Calculated properties

At the BEEF-vdW level, Pd2Te3 (R-3m, rhombohedral) (remark: doubtful: it includes the strain energy of another functional's geometry) shows a ΔEf of -0.26 eV atom⁻¹.

At the PET-OMat-S (machine-learned potential) level, TaWGe (P-62m) shows a C44 of 113.8 GPa, a highest phonon frequency at q = 0 for the cell used in the calculation of 297.6 cm^-1, an isotropic Poisson ratio (VRH) of 0.309, a polycrystalline longitudinal elastic wave velocity vl of 4.852 km s⁻¹, a vt (polycrystal) of 2.551 km s⁻¹ and a Debye temperature (elastic) of 335.5 K.

According to DFT (PBEsol), Hf5ScRu4Ga2 (I4/mmm, tetragonal) has a polycrystalline longitudinal elastic wave velocity vl of 4.627 km s⁻¹, a vt (polycrystal) of 2.405 km s⁻¹ and a Debye temperature (elastic) of 312.4 K.

According to MS0, RuIr (Cm, monoclinic) has a density of electronic states g(E) within roughly 0.4 eV on either side of the Fermi level of 0.904 states/eV per atom.

At the GAM level, a neutral missing Ga atom (site 3 of 4) in InGa4NAs4 (Cm, monoclinic) (30-atom cell) (remark: doubtful: the moment doesn't fit the electron count, so bands are partly filled on this k-mesh) shows a net spin magnetization integrated over the cell of 0.503 μ_B and a highest spin magnetic moment among all atomic sites of 0.052 μ_B.

According to MS2, the (101) surface of Hf2Ni (I4/mcm, tetragonal) (10.0 Å film) has an E_vac − EF of 3.73 eV.

According to HSE06 hybrid DFT, neutral Ru on the Ta site in Hf3TaRu2 (P4/mmm, tetragonal) (24-atom cell, from the pure elements) (remark: doubtful: it includes the strain energy of another functional's geometry) has a ΔEf of -1.14 eV.

At the HSE06 hybrid DFT level, the (010) surface of K2PbSSe (P21/m, monoclinic) (6.5 Å film) shows a VBM depth below vacuum of 4.21 eV.

At the HSE06 hybrid DFT level, Cd replacing Au in CaAu2In (Fm-3m, cubic) (1 in 16) shows a density of electronic states g(E) within roughly 0.4 eV on either side of the Fermi level of 0.315 states/eV per atom.

According to mBEEF, Zr5In (P-62m) has a density of electronic states g(E) within roughly 0.4 eV on either side of the Fermi level of 0.962 states/eV per atom.

According to DFT (PBEsol), neutral Sb on the As site (site 2 of 3) in Ga6As5Sb (Pmm2, orthorhombic) (24-atom cell, from the pure elements) has a ΔEf of 0.58 eV.

According to DFT (PBEsol), a neutral Zn interstitial in ScPtZn (Cmcm) (36-atom cell, from the pure elements) has a ΔEf of 1.30 eV.

At the DFT-LDA level, Zn2In3 (P4/mbm, tetragonal) shows a density of electronic states g(E) within roughly 0.2 eV on either side of the Fermi level of 0.378 states/eV per atom.

According to DFT-LDA, Si replacing Ga (site 5 of 6) in Ga6TeSe2S3 (P3m1, trigonal) (5.56% Si) (remark: doubtful) has a net spin magnetization integrated over the cell of 0.000 μ_B and a highest spin magnetic moment among all atomic sites of 0.000 μ_B.

According to HSE06 hybrid DFT, La4Ni3Pt3Mn2Si8 (C2, monoclinic) has an atomic volume of 17.5 A^3/atom.

At the DFT (PBEsol) level, Y substituting for La in LaIr2Al3 (P6/mmm) (1 in 6) shows a density of electronic states g(E) within roughly 0.4 eV on either side of the Fermi level of 0.555 states/eV per atom.